DFT-r2SCAN predicts that tetragonal Mg$_{2}$Ni$_{3}$GaH$_{2}$ (space group P4/mmm) has a calculated VBM–CBM gap of 0.00 eV.